{"formula": "a Si dangling bond (backed by two Si and one O) with P in place of the Si near the interface of Al2O3 on Si(001)", "case": "0.6 Å into the Si from interface 1, the upper (001) face of Si against Al2O3", "xc": "HSE06", "remark": "one site in one model; this method missed its lab check", "isotropic P-31 hyperfine coupling of the atom with the most spin (charge state +1) [MHz]": 503.7}